Calculated properties

hybrid DFT (HSE06) predicts that PdNiCo4Fe6 (space group C2/m) (remark: doubtful: it relaxed to a cell whose proportions differ from the given one's by over 8%) has a calculated band gap of 0.00 eV. hybrid DFT (HSE06) gives Sr3Li3P2Sb (space group P-62m) a calculated band gap of 1.76 eV. WC gives Pt2Zr2Ca (space group I4/mmm) a calculated band gap of 0.00 eV. HSEsol+SOC gives PtV3Hf2 (space group R-3m) (-0.75% uniaxial strain parallel to [0001]) a calculated band gap of 0.00 eV. hybrid DFT (HSE06) gives scandium(III) selenide (Sc2Se3) (space group C2/m) a calculated band gap of 1.40 eV. Experiment gives Sc2Se3 (Fddd) a band gap of 2.13 eV. DFT (PBEsol) predicts that GeSi11 (space group P3m1) has a calculated band gap of 0.25 eV. hybrid DFT (HSE06) gives BiYK2Se2S2 (space group P2/m) a calculated band gap of 2.70 eV. r²SCAN+rVV10 predicts that CuZnLi2Fr2Po4 (space group C222) has a calculated band gap of 0.00 eV.